Calculated properties

With transition-state theory with Eckart tunneling on PW6B95-D3(BJ)//ωB97X-D3(BJ) (ωB97X-V for some structures), we obtain for the gas-phase protolysis Ru(CH3)Cp(CO)2 + HCl → Ru(CH3)Cl(CO)2 + CpH (remark: the same calculation in ωB97M-V missed its lab check on rates; part of the path wasn't followed, so the barrier may be higher) a common logarithm of the high-pressure limiting rate coefficient in cm³ molecule⁻¹ s⁻¹ at 100 °C of -30.4, a common logarithm of the high-pressure limiting rate coefficient in cm³ molecule⁻¹ s⁻¹ at 200 °C of -26.6, a common logarithm of the high-pressure limiting rate coefficient in cm³ molecule⁻¹ s⁻¹ at 300 °C of -24.2 and a common logarithm of the high-pressure limiting rate coefficient in cm³ molecule⁻¹ s⁻¹ at 400 °C of -22.4.
Calculations on the gas-phase reaction MoH2Cp2 + C6H5OH → MoH2(OC6H5)Cp + CpH (second reactant: a molecular model of a phenolic hydroxyl; surface modeled: an oxidised carbon mask, or a resist) with transition-state theory with Eckart tunneling on r2SCAN-D4//ωB97X-D3(BJ) (remark: not checked against measurements; part of the path wasn't followed, so the barrier may be higher) yield a common logarithm of the high-pressure limiting rate coefficient in cm³ molecule⁻¹ s⁻¹ at 100 °C of -34.1, a common logarithm of the high-pressure limiting rate coefficient in cm³ molecule⁻¹ s⁻¹ at 200 °C of -30.2, a common logarithm of the high-pressure limiting rate coefficient in cm³ molecule⁻¹ s⁻¹ at 300 °C of -27.6 and a common logarithm of the high-pressure limiting rate coefficient in cm³ molecule⁻¹ s⁻¹ at 400 °C of -25.8.
Calculations on the gas-phase abstraction Ir(Me-amd)(CO)₂ + CH₃ → Ir(CH₃NC(CH₂)NCH₃)(CO)₂ + CH₄ (Me-amd: N,N'-dimethylacetamidinate) with transition-state theory with Eckart tunneling on r2SCAN-D4//ωB97X-D3(BJ) (remark: not checked against measurements) yield a common logarithm of the high-pressure limiting rate coefficient in cm³ molecule⁻¹ s⁻¹ at 100 °C of -16.2, a common logarithm of the high-pressure limiting rate coefficient in cm³ molecule⁻¹ s⁻¹ at 200 °C of -15.7, a common logarithm of the high-pressure limiting rate coefficient in cm³ molecule⁻¹ s⁻¹ at 300 °C of -15.3 and a common logarithm of the high-pressure limiting rate coefficient in cm³ molecule⁻¹ s⁻¹ at 400 °C of -15.0.
Calculations on the gas-phase protolysis V(N(CH3)2)4 + CH3OH → V(N(CH3)2)3(CH3O) + HN(CH3)2 with transition-state theory with Eckart tunneling on PW6B95-D3(BJ)//ωB97X-D3(BJ) (remark: the same calculation in ωB97M-V missed its lab check on rates) yield a common logarithm of the high-pressure limiting rate coefficient in cm³ molecule⁻¹ s⁻¹ at 100 °C of -17.6, a common logarithm of the high-pressure limiting rate coefficient in cm³ molecule⁻¹ s⁻¹ at 200 °C of -17.0, a common logarithm of the high-pressure limiting rate coefficient in cm³ molecule⁻¹ s⁻¹ at 300 °C of -16.6 and a common logarithm of the high-pressure limiting rate coefficient in cm³ molecule⁻¹ s⁻¹ at 400 °C of -16.3.
Calculations on the gas-phase ligand exchange SiH(OCH3)3 + AlH3 → SiH2(OCH3)2 + AlH2(CH3O) with transition-state theory with Eckart tunneling on ωB97M-V//ωB97X-D3(BJ) (remark: not checked against measurements; overstated, as the saddle lies below the reactants) yield a common logarithm of the high-pressure limiting rate coefficient in cm³ molecule⁻¹ s⁻¹ at 100 °C of -9.7, a common logarithm of the high-pressure limiting rate coefficient in cm³ molecule⁻¹ s⁻¹ at 200 °C of -10.5, a common logarithm of the high-pressure limiting rate coefficient in cm³ molecule⁻¹ s⁻¹ at 300 °C of -11.1 and a common logarithm of the high-pressure limiting rate coefficient in cm³ molecule⁻¹ s⁻¹ at 400 °C of -11.5.
Calculations on the reaction of MoBr₄ with HCl to form MoBr₃Cl and HBr in the gas phase with transition-state theory with Eckart tunneling on r2SCAN-D4//ωB97X-D3(BJ) (remark: the same calculation in ωB97M-V missed its lab check on rates; part of the path wasn't followed, so the barrier may be higher) yield a common logarithm of the high-pressure limiting rate coefficient in cm³ molecule⁻¹ s⁻¹ at 100 °C of -21.2, a common logarithm of the high-pressure limiting rate coefficient in cm³ molecule⁻¹ s⁻¹ at 200 °C of -19.2, a common logarithm of the high-pressure limiting rate coefficient in cm³ molecule⁻¹ s⁻¹ at 300 °C of -17.9 and a common logarithm of the high-pressure limiting rate coefficient in cm³ molecule⁻¹ s⁻¹ at 400 °C of -17.0.
With transition-state theory with Eckart tunneling on ωB97M-V//ωB97X-D3(BJ) (ωB97X-V for some structures), we obtain for the homogeneous gas reaction in which WH(O)Cl₃ and SiH₄ swap ligands to yield WH₂(O)Cl₂ and SiH₃Cl (remark: not checked against measurements; part of the path wasn't followed, so the barrier may be higher) a common logarithm of the high-pressure limiting rate coefficient in cm³ molecule⁻¹ s⁻¹ at 100 °C of -23.7, a common logarithm of the high-pressure limiting rate coefficient in cm³ molecule⁻¹ s⁻¹ at 200 °C of -21.6, a common logarithm of the high-pressure limiting rate coefficient in cm³ molecule⁻¹ s⁻¹ at 300 °C of -20.2 and a common logarithm of the high-pressure limiting rate coefficient in cm³ molecule⁻¹ s⁻¹ at 400 °C of -19.1.
Calculations on the gas-phase reaction WCl5 + Si(NH2)(OSiH3)3 → W(NHSi(OSiH3)3)Cl4 + HCl (second reactant: a molecular model of an amino group on oxide; surface modeled: silicon oxynitride) with transition-state theory with Eckart tunneling on ωB97M-V//ωB97X-D3(BJ) (remark: not checked against measurements; strong spin-orbit coupling is left out) yield a common logarithm of the high-pressure limiting rate coefficient in cm³ molecule⁻¹ s⁻¹ at 100 °C of -17.4, a common logarithm of the high-pressure limiting rate coefficient in cm³ molecule⁻¹ s⁻¹ at 200 °C of -17.3, a common logarithm of the high-pressure limiting rate coefficient in cm³ molecule⁻¹ s⁻¹ at 300 °C of -17.2 and a common logarithm of the high-pressure limiting rate coefficient in cm³ molecule⁻¹ s⁻¹ at 400 °C of -17.1.
Calculations on the gas-phase oxidative addition WCp2 + HF → WHCp2F with transition-state theory with Eckart tunneling on PBE0-D3(BJ)//ωB97X-D3(BJ) (remark: the same calculation in ωB97M-V missed its lab check on rates; needs a change of spin, so may be far slower; may be far slower at low pressure; a path in another spin may be far faster; strong spin-orbit coupling is left out) yield a log10 of the HPL rate coefficient (cm³ molecule⁻¹ s⁻¹) on the triplet PES at 100 °C of -21.4, a log10 of the HPL rate coefficient (cm³ molecule⁻¹ s⁻¹) on the triplet PES at 200 °C of -19.6, a log10 of the HPL rate coefficient (cm³ molecule⁻¹ s⁻¹) on the triplet PES at 300 °C of -18.3 and a log10 of the HPL rate coefficient (cm³ molecule⁻¹ s⁻¹) on the triplet PES at 400 °C of -17.4.
With transition-state theory with Eckart tunneling on r2SCAN-D4//ωB97X-D3(BJ), we obtain for HfF₄ + SiCl₃ → HfF₃ + SiCl₃F (abstraction, gas phase) (remark: not checked against measurements; part of the path wasn't followed, so the barrier may be higher; strong spin-orbit coupling is left out) a common logarithm of the high-pressure limiting rate coefficient in cm³ molecule⁻¹ s⁻¹ at 100 °C of -17.4, a common logarithm of the high-pressure limiting rate coefficient in cm³ molecule⁻¹ s⁻¹ at 200 °C of -16.8, a common logarithm of the high-pressure limiting rate coefficient in cm³ molecule⁻¹ s⁻¹ at 300 °C of -16.4 and a common logarithm of the high-pressure limiting rate coefficient in cm³ molecule⁻¹ s⁻¹ at 400 °C of -16.1.
Calculations on the oxidative addition reaction Ir(CH₂CHCH₂)(CO)₃ + CH₄ → IrH(CH₂CHCH₂)(CH₃)(CO)₃ in the gas phase with transition-state theory with Eckart tunneling on ωB97M-V//ωB97X-D3(BJ) (remark: this method missed its lab check on rates; may be far slower at low pressure) yield a common logarithm of the high-pressure limiting rate coefficient in cm³ molecule⁻¹ s⁻¹ at 100 °C of -34.7, a common logarithm of the high-pressure limiting rate coefficient in cm³ molecule⁻¹ s⁻¹ at 200 °C of -30.0, a common logarithm of the high-pressure limiting rate coefficient in cm³ molecule⁻¹ s⁻¹ at 300 °C of -26.9 and a common logarithm of the high-pressure limiting rate coefficient in cm³ molecule⁻¹ s⁻¹ at 400 °C of -24.7.
With transition-state theory with Eckart tunneling on PBE0-D3(BJ)//ωB97X-D3(BJ), we obtain for the reaction of Ti(OH)₃F with H₂O to form Ti(OH)₄ and HF in the gas phase (remark: the same calculation in ωB97M-V missed its lab check on rates) a common logarithm of the high-pressure limiting rate coefficient in cm³ molecule⁻¹ s⁻¹ at 100 °C of -18.6, a common logarithm of the high-pressure limiting rate coefficient in cm³ molecule⁻¹ s⁻¹ at 200 °C of -17.6, a common logarithm of the high-pressure limiting rate coefficient in cm³ molecule⁻¹ s⁻¹ at 300 °C of -17.0 and a common logarithm of the high-pressure limiting rate coefficient in cm³ molecule⁻¹ s⁻¹ at 400 °C of -16.5.
Calculations on the protonolysis reaction InF₃ + CH₃C(O)OH → In(CH₃C(O)O)F₂ + HF in the gas phase with transition-state theory with Eckart tunneling on PW6B95-D3(BJ)//ωB97X-D3(BJ) (remark: the same calculation in ωB97M-V missed its lab check on rates; in ωB97M-V at 300 °C it's limited by collisions, so only an upper bound; overstated, as the saddle lies below the reactants) yield a common logarithm of the high-pressure limiting rate coefficient in cm³ molecule⁻¹ s⁻¹ at 100 °C of -9.5, a common logarithm of the high-pressure limiting rate coefficient in cm³ molecule⁻¹ s⁻¹ at 200 °C of -9.4, a common logarithm of the high-pressure limiting rate coefficient in cm³ molecule⁻¹ s⁻¹ at 300 °C of -9.4 and a common logarithm of the high-pressure limiting rate coefficient in cm³ molecule⁻¹ s⁻¹ at 400 °C of -9.4.
Calculations on the gas-phase protolysis MoHCp(CO)3 + HI → MoHI(CO)3 + CpH with transition-state theory with Eckart tunneling on PW6B95-D3(BJ)//ωB97X-D3(BJ) (remark: the same calculation in ωB97M-V missed its lab check on rates) yield a common logarithm of the high-pressure limiting rate coefficient in cm³ molecule⁻¹ s⁻¹ at 100 °C of -32.2, a common logarithm of the high-pressure limiting rate coefficient in cm³ molecule⁻¹ s⁻¹ at 200 °C of -28.3, a common logarithm of the high-pressure limiting rate coefficient in cm³ molecule⁻¹ s⁻¹ at 300 °C of -25.7 and a common logarithm of the high-pressure limiting rate coefficient in cm³ molecule⁻¹ s⁻¹ at 400 °C of -23.9.
Calculations on the gas-phase ligand exchange Mo(CH2CHCH2)Cp(CO)2 + SiCl₄ → MoCpCl(CO)2 + SiCl₃CH₂CHCH₂ with transition-state theory with Eckart tunneling on ωB97M-V//ωB97X-D3(BJ) (remark: not checked against measurements; part of the path wasn't followed, so the barrier may be higher) yield a common logarithm of the high-pressure limiting rate coefficient in cm³ molecule⁻¹ s⁻¹ at 100 °C of -38.3, a common logarithm of the high-pressure limiting rate coefficient in cm³ molecule⁻¹ s⁻¹ at 200 °C of -33.5, a common logarithm of the high-pressure limiting rate coefficient in cm³ molecule⁻¹ s⁻¹ at 300 °C of -30.3 and a common logarithm of the high-pressure limiting rate coefficient in cm³ molecule⁻¹ s⁻¹ at 400 °C of -28.1.
Calculations on the oxidative addition reaction IrCl(CO)₃ + SiH₂Cl₂ → Ir(SiH₂Cl)Cl₂(CO)₃ in the gas phase with transition-state theory with Eckart tunneling on r2SCAN-D4//ωB97X-D3(BJ) (remark: the same calculation in ωB97M-V missed its lab check on rates; may be far slower at low pressure) yield a common logarithm of the high-pressure limiting rate coefficient in cm³ molecule⁻¹ s⁻¹ at 100 °C of -29.1, a common logarithm of the high-pressure limiting rate coefficient in cm³ molecule⁻¹ s⁻¹ at 200 °C of -26.2, a common logarithm of the high-pressure limiting rate coefficient in cm³ molecule⁻¹ s⁻¹ at 300 °C of -24.3 and a common logarithm of the high-pressure limiting rate coefficient in cm³ molecule⁻¹ s⁻¹ at 400 °C of -22.9.
Calculations on the reaction of BH₂Br with H₂ to form BH₃ and HBr in the gas phase with transition-state theory with Eckart tunneling on CCSD(T)//ωB97X-D3(BJ) (remark: the same calculation in ωB97M-V missed its lab check on rates; its basis overbinds saddles with such heavy atoms, so the barrier is probably too low) yield a common logarithm of the high-pressure limiting rate coefficient in cm³ molecule⁻¹ s⁻¹ at 100 °C of -26.0, a common logarithm of the high-pressure limiting rate coefficient in cm³ molecule⁻¹ s⁻¹ at 200 °C of -23.0, a common logarithm of the high-pressure limiting rate coefficient in cm³ molecule⁻¹ s⁻¹ at 300 °C of -21.0 and a common logarithm of the high-pressure limiting rate coefficient in cm³ molecule⁻¹ s⁻¹ at 400 °C of -19.6.
Calculations on the reaction of SiH₃CH₃ with H₂ to form SiH₄ and CH₄ in the gas phase with transition-state theory with Eckart tunneling on r2SCAN-D4//ωB97X-D3(BJ) (remark: the same calculation in ωB97M-V missed its lab check on rates) yield a common logarithm of the high-pressure limiting rate coefficient in cm³ molecule⁻¹ s⁻¹ at 100 °C of -51.0, a common logarithm of the high-pressure limiting rate coefficient in cm³ molecule⁻¹ s⁻¹ at 200 °C of -43.1, a common logarithm of the high-pressure limiting rate coefficient in cm³ molecule⁻¹ s⁻¹ at 300 °C of -37.7 and a common logarithm of the high-pressure limiting rate coefficient in cm³ molecule⁻¹ s⁻¹ at 400 °C of -33.9.
With transition-state theory with Eckart tunneling on ωB97M-V//ωB97X-D3(BJ), we obtain for the gas-phase ligand exchange Cu(hfac)(cod) + AlH3 → CuH(cod) + AlH2(hfac) (cod: 1,5-cyclooctadiene, hfac: hexafluoroacetylacetonate) (remark: not checked against measurements; in ωB97M-V at 300 °C it's limited by collisions, so only an upper bound; overstated, as the saddle lies below the reactants) a common logarithm of the high-pressure limiting rate coefficient in cm³ molecule⁻¹ s⁻¹ at 100 °C of -9.4, a common logarithm of the high-pressure limiting rate coefficient in cm³ molecule⁻¹ s⁻¹ at 200 °C of -9.3, a common logarithm of the high-pressure limiting rate coefficient in cm³ molecule⁻¹ s⁻¹ at 300 °C of -9.3 and a common logarithm of the high-pressure limiting rate coefficient in cm³ molecule⁻¹ s⁻¹ at 400 °C of -9.3.
With transition-state theory with Eckart tunneling on r2SCAN-D4//ωB97X-D3(BJ), we obtain for the reaction of Ti(CH₃)Cl₃ with H₂O₂ to form Ti(OOH)Cl₃ and CH₄ in the gas phase (remark: the same calculation in ωB97M-V missed its lab check on rates) a common logarithm of the high-pressure limiting rate coefficient in cm³ molecule⁻¹ s⁻¹ at 100 °C of -15.8, a common logarithm of the high-pressure limiting rate coefficient in cm³ molecule⁻¹ s⁻¹ at 200 °C of -15.7, a common logarithm of the high-pressure limiting rate coefficient in cm³ molecule⁻¹ s⁻¹ at 300 °C of -15.6 and a common logarithm of the high-pressure limiting rate coefficient in cm³ molecule⁻¹ s⁻¹ at 400 °C of -15.4.
Calculations on the gas-phase addition W((CH3)3CN)2(N(CH3)2)2 + HCl → W((CH3)3CNH)((CH3)3CN)(N(CH3)2)2Cl with transition-state theory with Eckart tunneling on ωB97M-V//ωB97X-D3(BJ) (remark: not checked against measurements; overstated, as the saddle lies below the reactants; may be far slower at low pressure) yield a common logarithm of the high-pressure limiting rate coefficient in cm³ molecule⁻¹ s⁻¹ at 100 °C of -10.2, a common logarithm of the high-pressure limiting rate coefficient in cm³ molecule⁻¹ s⁻¹ at 200 °C of -10.9, a common logarithm of the high-pressure limiting rate coefficient in cm³ molecule⁻¹ s⁻¹ at 300 °C of -11.4 and a common logarithm of the high-pressure limiting rate coefficient in cm³ molecule⁻¹ s⁻¹ at 400 °C of -11.7.
With transition-state theory with Eckart tunneling on PW6B95-D3(BJ)//ωB97X-D3(BJ), we obtain for the formation of CH₃SiH(CH₃)SiCl₂CH₃ from SiH(CH₃)₃ and SiCl₂ via gas-phase insertion (remark: the same calculation in ωB97M-V missed its lab check on rates; may be far slower at low pressure) a common logarithm of the high-pressure limiting rate coefficient in cm³ molecule⁻¹ s⁻¹ at 100 °C of -28.5, a common logarithm of the high-pressure limiting rate coefficient in cm³ molecule⁻¹ s⁻¹ at 200 °C of -25.7, a common logarithm of the high-pressure limiting rate coefficient in cm³ molecule⁻¹ s⁻¹ at 300 °C of -23.8 and a common logarithm of the high-pressure limiting rate coefficient in cm³ molecule⁻¹ s⁻¹ at 400 °C of -22.5.
Calculations on the gas-phase protolysis SnCl2 + PH3 → Sn(PH2)Cl + HCl with transition-state theory with Eckart tunneling on PBE0-D3(BJ)//ωB97X-D3(BJ) (remark: the same calculation in ωB97M-V missed its lab check on rates) yield a common logarithm of the high-pressure limiting rate coefficient in cm³ molecule⁻¹ s⁻¹ at 100 °C of -22.3, a common logarithm of the high-pressure limiting rate coefficient in cm³ molecule⁻¹ s⁻¹ at 200 °C of -20.3, a common logarithm of the high-pressure limiting rate coefficient in cm³ molecule⁻¹ s⁻¹ at 300 °C of -19.0 and a common logarithm of the high-pressure limiting rate coefficient in cm³ molecule⁻¹ s⁻¹ at 400 °C of -18.0.
Calculations on the gas-phase abstraction Pt(MeCp)(CH3)3 + Br → Pt(cyclo[C(CH2)CHCHCHCH])(CH3)3 + HBr with transition-state theory with Eckart tunneling on PW6B95-D3(BJ)//ωB97X-D3(BJ) (remark: not checked against measurements) yield a common logarithm of the high-pressure limiting rate coefficient in cm³ molecule⁻¹ s⁻¹ at 100 °C of -12.7, a common logarithm of the high-pressure limiting rate coefficient in cm³ molecule⁻¹ s⁻¹ at 200 °C of -12.7, a common logarithm of the high-pressure limiting rate coefficient in cm³ molecule⁻¹ s⁻¹ at 300 °C of -12.6 and a common logarithm of the high-pressure limiting rate coefficient in cm³ molecule⁻¹ s⁻¹ at 400 °C of -12.5.
Calculations on the homogeneous gas reaction in which Pt(CH₃)F₅ and Al(CH₃)₃ swap ligands to yield Pt(CH₃)₂F₄ and Al(CH₃)₂F with transition-state theory with Eckart tunneling on ωB97M-V//ωB97X-D3(BJ) (remark: not checked against measurements; in ωB97M-V at 300 °C it's limited by collisions, so only an upper bound; a species has a lower, rearranged form; a lower saddle may exist; needs a change of spin, so may be far slower; overstated, as the saddle lies below the reactants; the pair may be trapped as a complex; a path in another spin may be far faster; strong spin-orbit coupling is left out; a species is a high-lying triplet, not what would really form) yield a log10 of the HPL rate coefficient (cm³ molecule⁻¹ s⁻¹) on the triplet PES at 100 °C of -9.5, a log10 of the HPL rate coefficient (cm³ molecule⁻¹ s⁻¹) on the triplet PES at 200 °C of -9.5, a log10 of the HPL rate coefficient (cm³ molecule⁻¹ s⁻¹) on the triplet PES at 300 °C of -9.4 and a log10 of the HPL rate coefficient (cm³ molecule⁻¹ s⁻¹) on the triplet PES at 400 °C of -9.4.
Calculations on the oxidative addition reaction Co(CH₂CHCH₂)(CO)₂ + CH₃CH₂I → Co(CH₂CHCH₂)(C₂H₅)I(CO)₂ in the gas phase with transition-state theory with Eckart tunneling on PW6B95-D3(BJ)//ωB97X-D3(BJ) (remark: the same calculation in ωB97M-V missed its lab check on rates; may be far slower at low pressure; backside and radical paths weren't searched) yield a common logarithm of the high-pressure limiting rate coefficient in cm³ molecule⁻¹ s⁻¹ at 100 °C of -31.7, a common logarithm of the high-pressure limiting rate coefficient in cm³ molecule⁻¹ s⁻¹ at 200 °C of -28.3, a common logarithm of the high-pressure limiting rate coefficient in cm³ molecule⁻¹ s⁻¹ at 300 °C of -26.0 and a common logarithm of the high-pressure limiting rate coefficient in cm³ molecule⁻¹ s⁻¹ at 400 °C of -24.4.
With transition-state theory with Eckart tunneling on PBE0-D3(BJ)//ωB97X-D3(BJ), we obtain for the gas-phase reaction RuCp2 + Si(OH)(OSiH3)3 → RuCp(OH) + Si(OSiH3)3(cyclo[CHCHCHCHCH]) (second reactant: a molecular model of a lone silanol; surface modeled: silica) (remark: not checked against measurements; another of the model's groups binds in the highest saddle, which may lie too low) a common logarithm of the high-pressure limiting rate coefficient in cm³ molecule⁻¹ s⁻¹ at 100 °C of -56.9, a common logarithm of the high-pressure limiting rate coefficient in cm³ molecule⁻¹ s⁻¹ at 200 °C of -47.4, a common logarithm of the high-pressure limiting rate coefficient in cm³ molecule⁻¹ s⁻¹ at 300 °C of -42.0 and a common logarithm of the high-pressure limiting rate coefficient in cm³ molecule⁻¹ s⁻¹ at 400 °C of -38.2.
With transition-state theory with Eckart tunneling on CCSD(T)//ωB97X-D3(BJ), we obtain for the reaction of SiCl₄ with HBr to form SiBrCl₃ and HCl in the gas phase (remark: the same calculation in ωB97M-V missed its lab check on rates; its basis overbinds saddles with such heavy atoms, so the barrier is probably too low) a common logarithm of the high-pressure limiting rate coefficient in cm³ molecule⁻¹ s⁻¹ at 100 °C of -38.2, a common logarithm of the high-pressure limiting rate coefficient in cm³ molecule⁻¹ s⁻¹ at 200 °C of -32.8, a common logarithm of the high-pressure limiting rate coefficient in cm³ molecule⁻¹ s⁻¹ at 300 °C of -29.3 and a common logarithm of the high-pressure limiting rate coefficient in cm³ molecule⁻¹ s⁻¹ at 400 °C of -26.7.
With transition-state theory with Eckart tunneling on CCSD(T)//ωB97X-D3(BJ), we obtain for the reaction of SiCl₂I₂ with HI to form SiClI₃ and HCl in the gas phase (remark: the same calculation in ωB97M-V missed its lab check on rates; its basis overbinds saddles with such heavy atoms, so the barrier is probably too low) a common logarithm of the high-pressure limiting rate coefficient in cm³ molecule⁻¹ s⁻¹ at 100 °C of -38.7, a common logarithm of the high-pressure limiting rate coefficient in cm³ molecule⁻¹ s⁻¹ at 200 °C of -33.5, a common logarithm of the high-pressure limiting rate coefficient in cm³ molecule⁻¹ s⁻¹ at 300 °C of -30.0 and a common logarithm of the high-pressure limiting rate coefficient in cm³ molecule⁻¹ s⁻¹ at 400 °C of -27.5.
Calculations on the homogeneous gas reaction in which Ga(CH₃)₃ and BBr₃ swap ligands to yield Ga(CH₃)₂Br and BBr₂CH₃ with transition-state theory with Eckart tunneling on ωB97M-V//ωB97X-D3(BJ) (remark: not checked against measurements) yield a common logarithm of the high-pressure limiting rate coefficient in cm³ molecule⁻¹ s⁻¹ at 100 °C of -18.1, a common logarithm of the high-pressure limiting rate coefficient in cm³ molecule⁻¹ s⁻¹ at 200 °C of -17.4, a common logarithm of the high-pressure limiting rate coefficient in cm³ molecule⁻¹ s⁻¹ at 300 °C of -16.9 and a common logarithm of the high-pressure limiting rate coefficient in cm³ molecule⁻¹ s⁻¹ at 400 °C of -16.6.
Calculations on the gas-phase ligand exchange SnH2Cl2 + AlH3 → SnH3Cl + AlH2Cl with transition-state theory with Eckart tunneling on PBE0-D3(BJ)//ωB97X-D3(BJ) (remark: not checked against measurements; part of the path wasn't followed, so the barrier may be higher; overstated, as the saddle lies below the reactants) yield a common logarithm of the high-pressure limiting rate coefficient in cm³ molecule⁻¹ s⁻¹ at 100 °C of -9.4, a common logarithm of the high-pressure limiting rate coefficient in cm³ molecule⁻¹ s⁻¹ at 200 °C of -9.3, a common logarithm of the high-pressure limiting rate coefficient in cm³ molecule⁻¹ s⁻¹ at 300 °C of -9.3 and a common logarithm of the high-pressure limiting rate coefficient in cm³ molecule⁻¹ s⁻¹ at 400 °C of -9.5.
Calculations on CrO₂Cl₂ + SiH₂Cl₂ → CrO(SiH₂ClO)Cl₃ (addition, gas phase) with transition-state theory with Eckart tunneling on r2SCAN-D4//ωB97X-D3(BJ) (remark: not checked against measurements; part of the path wasn't followed, so the barrier may be higher; may be far slower at low pressure) yield a common logarithm of the high-pressure limiting rate coefficient in cm³ molecule⁻¹ s⁻¹ at 100 °C of -28.5, a common logarithm of the high-pressure limiting rate coefficient in cm³ molecule⁻¹ s⁻¹ at 200 °C of -25.6, a common logarithm of the high-pressure limiting rate coefficient in cm³ molecule⁻¹ s⁻¹ at 300 °C of -23.7 and a common logarithm of the high-pressure limiting rate coefficient in cm³ molecule⁻¹ s⁻¹ at 400 °C of -22.4.